| compound | symmetry | theory | result |
|---|---|---|---|
| Zr6C2ON3 | C2/m | r²SCAN | single-crystal elastic constant C44 172 GPa; single-crystal elastic constant C55 169 GPa; single-crystal elastic constant C66 152 GPa; single-crystal elastic constant C15 -19.6 GPa; single-crystal elastic constant C25 29.9 GPa; single-crystal elastic constant C35 3.2 GPa |
| Y3NiPt2Sn3 intermetallic | P-62m, no. 189 | r²SCAN | average volume of yttrium atoms by Bader partitioning 15.0 Å3; average volume of nickel atoms by Bader partitioning 16.4 Å3; average volume of platinum atoms by Bader partitioning 28.1 Å3; average volume of tin atoms by Bader partitioning 23.7 Å3 |
| copper manganese titanium sulfide CuMnTiS4 | Imma, no. 74 | r²SCAN | plasma energy 1.50 eV; RMS Fermi velocity 2.37 ×10⁵ m/s; bulk resistivity × electron mean free path 57.0 ×10⁻¹⁶ Ω m²; minimum plasma frequency 1.31 eV; ω_p,max 1.67 eV; figure of merit ρλ along the optimal transport axis 47.8 ×10⁻¹⁶ Ω m² |
| SrLu2Se4 | Pnma | r²SCAN+rVV10 | average Bader charge of Sr 1.53 e; average Bader charge of Lu 1.93 e; average Bader charge of Se -1.34 e |
| Ti4AuZn5 intermetallic | C2/m, no. 12 | r²SCAN | distance between the nearest titanium and zinc atoms 2.75 angstrom; distance between the nearest gold and zinc atoms 2.78 angstrom; d_NN(Zn–Zn) 2.79 angstrom |
| MnV2O4 | P21/c | r²SCAN+U shifted to the HSE06 gap | long-wavelength refractive index 2.25; high-frequency relative permittivity 5.07; refractive index n (λ = 589 nm) 2.36; long-wavelength Δn 0.130; refractive-index anisotropy at 589 nm 0.176; lowest photon energy with direct absorption coefficient α_dir ≥ 1 μm⁻¹ 2.71 eV |
| thorium osmium rhodium telluride Th4OsRhTe2 | P2/m, no. 10 | r²SCAN+rVV10 | R at λ = 450 nm 45 %; R at λ = 550 nm 40 %; R at λ = 633 nm 43 %; R at λ = 650 nm 43 % |
| gallium aluminum germanide Ga12Al6Ge | R-3, no. 148 | r²SCAN | unsigned quadrupole coupling constant (QCC) of Ge 21.8 MHz; highest Ge NQR frequency 3.64 MHz |
| Nb14RuIr intermetallic | Cmmm, no. 65 | r²SCAN | 4d orbital population per Nb atom (occupied states) 4.2; occupied Nb 4d band centre relative to E_F -1.87 eV; 4d orbital population per Ru atom (occupied states) 7.2; occupied Ru 4d band centre relative to E_F -2.86 eV; 5d orbital population per Ir atom (occupied states) 7.8; occupied Ir 5d band centre relative to E_F -3.68 eV |
| Zr6PdAl2 intermetallic | P-62m, no. 189 | r²SCAN | plasma energy 3.79 eV; RMS Fermi velocity 3.44 ×10⁵ m/s; bulk resistivity × electron mean free path 12.6 ×10⁻¹⁶ Ω m²; minimum plasma frequency 2.48 eV; ω_p,max 5.55 eV; figure of merit ρλ along the optimal transport axis 6.62 ×10⁻¹⁶ Ω m² |
| Co2ZnGa5 intermetallic | P4_2/m, no. 84 | r²SCAN | logarithmic volume derivative of the magnetic moment 2.60; bulk modulus under hydrostatic loading 111 GPa |
| actinium ruthenium oxide Ac5Ru2O12 | C2/m, no. 12 | r²SCAN | volume 17 Å^3/atom |